Relaxed structures from a DFT study of Cd substituting for Al at the Σ5 (210)[001] symmetric tilt grain boundary in fcc Al; one Cd atom per 0.18 nm² of boundary, pulled along its normal at 0 K with the lateral lattice held, 32-site bicrystal 4.0 Å across at its narrowest with boundaries 15 Å apart

They can include metastable forms, forms that only their symmetry keeps from distorting, and reference structures, such as a clean host or a free molecule. Many lattices were held, and may come from another functional. Learned potentials proposed many of the starting structures, and made any amorphous part.

A periodic cell (30 Al and 2 Cd atoms), relaxed in r2SCAN with the lattice held, which leaves a tensile stress of 5.7 GPa along z:
32
Lattice="3.9887 0 0 -1.9943 4.4595 0 0 0 34.8339" pbc="T T T"
Cd 1.992 3.512 -0.003
Al 1.997 3.504 2.96
Al 0.003 1.685 3.89
Al 0.004 4.371 4.807
Al 1.999 2.591 5.72
Al 0.004 0.835 6.668
Al 0.004 3.509 7.591
Al 1.998 1.721 8.507
Al 2 4.382 9.456
Al 0.006 2.592 10.398
Al 2.001 0.802 11.323
Al 2 3.483 12.23
Al 0.006 1.709 13.169
Al 0.005 4.388 14.113
Al 2.001 2.601 15.011
Al 0.004 0.78 15.975
Cd 0.005 3.39 17.415
Al 0.006 0.779 18.855
Al 2.002 2.601 19.819
Al 0.007 4.388 20.717
Al 0.008 1.708 21.661
Al 2.001 3.483 22.599
Al 2.002 0.802 23.507
Al 0.007 2.591 24.431
Al 2 4.381 25.374
Al 1.999 1.72 26.322
Al 0.005 3.509 27.238
Al 0.004 0.834 28.161
Al 1.999 2.59 29.109
Al 0.004 4.371 30.022
Al 0.003 1.685 30.939
Al 1.997 3.503 31.868
